At the DFT (PBEsol) level, orthorhombic AgCuO$_{2}$ (Pmna, no. 53) shows a mass density of 6.858 g/cm³, an avg. NN distance r$_{NN}$ of 1.962 angstrom, a lattice constant a of 5.183 angstrom and a smallest separation between any silver atom and another atom of 2.164 angstrom.